DFT results

Hf3 N4 Sr1 (P63/mmc), P at the N position (PN) (6-fold site), 1 in 24 by GGA-PBEsol → ΔE_sub 2.94 eV